Calculated properties

AlB2-type ZrB2 in P6/mmm, Ag substituting for Zr, 1 in 8 by BLYP -> N(E) within ~0.4 eV of E_F 0.164 states/eV per atom
orthorhombic Ni4AlGe in Pmc21, no. 26, In_Al, 1 in 4 by DFT (r2SCAN) -> N(E) within ~0.4 eV of E_F 0.527 states/eV per atom
rhombohedral Sc4RhNi2 in R-3m, no. 166 by DFT-PBEsol -> N(E) within ~0.4 eV of E_F 0.694 states/eV per atom
C49 TiSi2, neutral V_Ti, 30-atom cell by DFT (r2SCAN) -> N(E) within ~0.4 eV of E_F 0.265 states/eV per atom
L12 TiPd3 in Pm-3m, Mn substituting for Ti, 1 in 8 by DFT-PBEsol -> N(E) within ~0.4 eV of E_F 0.343 states/eV per atom, spin polarization P close to the Fermi level 5.63 %, total spin magnetic moment of the cell 4.589 μ_B, max. atomic spin moment m_s 4.096 μ_B
trigonal Ag2Ti2HfS6 in P-31m, no. 162, Mg_Ti, 25% Mg by DFT-PBEsol -> N(E) within ~0.4 eV of E_F 0.410 states/eV per atom
tetragonal KCr4O8 in I4/m, no. 87, Fe_Cr, 25% Fe by DFT-PBEsol -> N(E) within ~0.4 eV of E_F 0.557 states/eV per atom, spin polarization P close to the Fermi level 16.59 %, total spin magnetic moment of the cell 8.379 μ_B, max. atomic spin moment m_s 1.975 μ_B
orthorhombic TaNb2MoW12 in Fmmm, no. 69 by r2SCAN+SOC -> N(E) within ~0.4 eV of E_F 0.385 states/eV per atom
trigonal Zr3IrRh2Zn3 in P31m, no. 157, neutral N_i, 27-atom cell by DFT-PBEsol -> N(E) within ~0.4 eV of E_F 0.654 states/eV per atom
CaTiNbIr2 in I-4m2, Hf substituting for Ca, 1 in 5 by hybrid DFT (HSE06) -> N(E) within ~0.4 eV of E_F 0.481 states/eV per atom
tetragonal ScPt2Si2 in P4/nmm, no. 129, Sb_Si (4-fold site), 1 in 16 by r2SCAN+rVV10 -> N(E) within ~0.4 eV of E_F 0.400 states/eV per atom
monoclinic Ba3Mg2In7 in C2/m, no. 12, neutral V_In (7-fold site), 36-atom cell by DFT-PBEsol -> N(E) within ~0.4 eV of E_F 0.477 states/eV per atom
hexagonal MgZr3C2 in P63/mmc, no. 194, neutral V_Mg, 36-atom cell by DFT-PBEsol -> N(E) within ~0.4 eV of E_F 0.545 states/eV per atom
tetragonal YPd7Si2 in I4/mmm, no. 139, neutral V_Si, 30-atom cell by DFT-PBEsol -> N(E) within ~0.4 eV of E_F 0.290 states/eV per atom
Re4FeSi3 in I4/mcm by revTPSS -> N(E) within ~0.4 eV of E_F 0.732 states/eV per atom, spin polarization P close to the Fermi level -12.57 %, max. atomic spin moment m_s 2.043 μ_B
Mg3Ir2ZnSi2 in P3m1 by hybrid DFT (HSE06) -> N(E) within ~0.4 eV of E_F 0.211 states/eV per atom
NiAg2Al3 in P-6m2, neutral Al interstitial, 24-atom cell by DFT-PBEsol -> N(E) within ~0.4 eV of E_F 0.337 states/eV per atom
TaFe4Zn in F-43m, Zr substituting for Ta, 1 in 4 by hybrid DFT (HSE06) -> N(E) within ~0.4 eV of E_F 0.511 states/eV per atom, spin polarization P close to the Fermi level -27.32 %, total spin magnetic moment of the cell 39.28 μ_B, max. atomic spin moment m_s 3.033 μ_B
orthorhombic Ta3B4 in Immm, no. 71, Fe_Ta (7-fold site), 1 in 15 by DFT-PBEsol -> N(E) within ~0.4 eV of E_F 0.290 states/eV per atom, spin polarization P close to the Fermi level -11.23 %, total spin magnetic moment of the cell 2.429 μ_B, max. atomic spin moment m_s 1.960 μ_B
SrCa2Zn2 in C2/m, Ba substituting for Sr, 1 in 5 by DFT (r2SCAN) -> N(E) within ~0.4 eV of E_F 0.808 states/eV per atom
monoclinic TaW3S5Se3 in Cm, no. 8 by MS-PBEl -> N(E) within ~0.4 eV of E_F 0.266 states/eV per atom
monoclinic Hf4Ti2PdSb in Pm, no. 6 by hybrid DFT (HSE06) -> N(E) within ~0.4 eV of E_F 0.705 states/eV per atom, arithmetic mean of the Voigt and Reuss shear moduli 59.50 GPa, Hill-averaged Young's modulus 154.2 GPa, highest zone-center phonon frequency of the computed cell 310.8 1/cm, polycrystalline Poisson's ratio ν (Hill average) 0.295, longitudinal sound velocity v_l (polycrystalline) 4.305 km/s
Ti6FeCo in C2/m by DFT-PBEsol -> N(E) within ~0.4 eV of E_F 1.145 states/eV per atom, ΔH_mix relative to Ti3Fe (Immm) and Ti3Co (Immm) 2.310 meV per atom
cubic W6IrCo in Pm-3, no. 200, neutral V_Co, 32-atom cell by r2SCAN+rVV10 -> N(E) within ~0.4 eV of E_F 0.904 states/eV per atom, spin polarization P close to the Fermi level -1.25 %, total spin magnetic moment of the cell 7.831 μ_B, max. atomic spin moment m_s 1.719 μ_B
tetragonal CrPtPd6 in P4/mmm, no. 123, Ga_Pt, 1 in 4 by DFT (r2SCAN) -> N(E) within ~0.4 eV of E_F 1.187 states/eV per atom, spin polarization P close to the Fermi level 36.47 %, max. atomic spin moment m_s 3.495 μ_B
trigonal Hf3Rh2PdAl3 in P31m, no. 157, neutral Hf_Al, 27-atom cell by DFT (r2SCAN) -> N(E) within ~0.4 eV of E_F 0.503 states/eV per atom
trigonal Y3Zr2N4 in P-3m1, no. 164, neutral V_N (site 2 of 2), 36-atom cell by HISS -> N(E) within ~0.4 eV of E_F 0.307 states/eV per atom
orthorhombic BaPd2P2 in Cmme, no. 67 by DFT (r2SCAN) -> N(E) within ~0.4 eV of E_F 0.516 states/eV per atom
NiAs-type PtSn, Ir_Pt, 1 in 16 by hybrid DFT (HSE06) (remark: doubtful) -> N(E) within ~0.4 eV of E_F 0.266 states/eV per atom
CsCl-type TiRu by WC -> N(E) within ~0.4 eV of E_F 0.289 states/eV per atom
orthorhombic WP2, Cu_W, 1 in 12 by HSE12s -> N(E) within ~0.4 eV of E_F 0.129 states/eV per atom
hexagonal Ca2RhAl3 in P63/mmc, no. 194, neutral V_Ca, 36-atom cell by DFT (r2SCAN) -> N(E) within ~0.4 eV of E_F 0.491 states/eV per atom